Q: What does r2SCAN+rVV10 shifted to the HSE06 gap give for K3CeU2Te6 (C2/m)?
A: The refractive index at long wavelengths is 2.57, the electronic permittivity is 6.62, the refractive index at 589 nm is 2.36, the birefringence at long wavelengths is 0.376, the birefringence at 589 nm is 0.168 and the onset of direct absorption at 1 per μm is 1.35 eV.

Q: What does r2SCAN meta-GGA give for rhombohedral PtRh (R3̄m, no. 166)?
A: The permittivity at 633 nm (ε1) is -30 and the permittivity at 633 nm (ε2) is 28.

Q: What does r2SCAN meta-GGA give for cubic Co₂ZrSc (Fm3̄m, no. 225)?
A: The nearest neighbours (Sc–Co) is 2.75 Å and the nearest neighbours (Zr–Co) is 2.75 Å.

Q: What does HSE06 hybrid DFT give for chalcopyrite lithium indium selenide (I4̄2d, no. 122)?
A: The calculated band gap is 2.61 eV.
In experiments on LiInSe2 (orthorhombic, Pna21), the band gap is 2.86 eV (direct).